Simulation summary

With DFT-r2SCAN, we obtain for Li₁₅MgCu₈Sn₈ [#216] a difference in reflectivity between polarization directions at a wavelength of 633 nm of 0 points and a redness minus yellowness (a* − b*) of 76. With phonons alone in r2SCAN, at 300 K, we obtain for C14 WBe₂ a mean free path of conduction electrons at room temperature with the r2SCAN meta-GGA of 6.4 nm. Calculations on Ba₂Sr₄Er₃Nb₃O₁₈ [#12] with DFT-HSE06 (remark: 4f levels left out) yield a calculated minimum direct band gap of 4.79 eV and a calculated band gap including spin-orbit coupling of 4.72 eV. Calculations on ordered Hg₀.₅Zn₀.₅Se [#122] with DFT-r2SCAN yield a net magnetization of 0.00 Bohr magnetons per atom. Calculations on Mg5Bi2Sb8 [I4122] (temperature: 900, bands: hse06) with Boltzmann transport with scattering in proportion to the density of states (r2SCAN's bands fitted to HSE06's, with spin-orbit coupling) yield a thermoelectric power of the undoped compound at 900 K, with relaxation time inversely proportional to the density of states of -443 uV/K. With DFT-r2SCAN, we obtain for Sr3DyMn2O8 [Amm2] an average volume per atom of 12.7 Å³ per atom. Calculations on BaOs2P2 [I4/mmm] with DFT-r2SCAN yield a density of 9.55 g/cm³, an energy relative to the most stable decomposition products of -132 meV/atom, a crystal binding energy relative to isolated atoms of 5.82 eV atom⁻¹ and a N(EF) of 0.34 per eV per atom. With DFT-r2SCAN, we obtain for BaLaPd₂O₄ [#123] a lowest principal plasma energy of 0.45 eV, an Ep,mid/Ep,max of the three principal plasma energies of 1, a flat-surface absorptance averaged over the solar spectrum of 65 %, a daylight transmittance at a film thickness of 10 nm of 68 %, a plasmonic quality factor −ε1/ε2 at 633 nm of 0.00 and a reflectivity at 633 nm of 20 %. Calculations on Cs₂BaIr [#63] with r2SCAN, from the Fermi surface yield an average plasma frequency (r2SCAN) of 1.76 eV. With an optimally tuned hybrid with spin-orbit coupling, we obtain for InAlF4 [Cc] a calculated energy band gap of 4.07 eV. With DFT-r2SCAN, we obtain for the (11-20) surface of Mg2Pd [P6222] a work function of 3.79 eV. With DFT-r2SCAN, we obtain for ordered Sc₀.₂₅Ga₀.₇₅N [#8] a net magnetization of 0.00 Bohr magnetons per atom. With r2SCAN+rVV10, we obtain for K₃Bi₂InS₆ [#12] a density of 4.52 g/cm³, an energy relative to the most stable decomposition products of 12 meV/atom and a crystal binding energy relative to isolated atoms of 3.42 eV atom⁻¹. With r2SCAN, from the optical spectrum, we obtain for Sm₃Cu₂O₆ [#139] an intraband plasma frequency of 2.92 eV. Calculations on the In₄Se₃S₂ (201) surface [#12] with r2SCAN+rVV10 yield a work function of 4.78 eV. Calculations on Ba₄MgTiNb₂O₁₂ [#166] with DFT-r2SCAN yield a shear elastic modulus of 94 GPa and a Young's modulus E of 234 GPa. Calculations on InSbTe4 [C2/m] with r2SCAN+rVV10 yield a bulk modulus B0 of 46 GPa. With r2SCAN+rVV10, we obtain for HgSn₂Se₃ [#160] a density of 6.65 g/cm³, an energy relative to the most stable decomposition products of 56 meV/atom and a crystal binding energy relative to isolated atoms of 2.95 eV atom⁻¹. Calculations on Ru₂BeSi [#225] (spin-orbit: if heavy) with anisotropic Eliashberg theory in r2SCAN yield an anisotropic Eliashberg Tc (r2SCAN, with any spin-orbit correction) of 1.2 K. Calculations on MgCoGa₂ [#139] with r2SCAN+rVV10, from the optical spectrum yield an intraband plasma frequency of 4.52 eV. Calculations on thallium indium diselenide [#166] with DFT-HSE06 yield a calculated minimum direct band gap of 1.07 eV. Experimentally, TlInSe2 (TlSe type, I4/mcm) has a smallest direct gap of 1.36 eV (single crystal, forbidden direct transition, extrapolated to zero pressure, optical absorption). With r2SCAN+rVV10, we obtain for Sn₂Sb [#166] a formation enthalpy of 0.02 eV atom⁻¹. With r2SCAN+rVV10, we obtain for BaB2Se6 [Cmce] a bulk modulus B0 of 31 GPa. Calculations on ordered W₀.₅Mo₀.₅S₂ [#187] with r2SCAN+rVV10 yield a bulk modulus B0 of 56 GPa.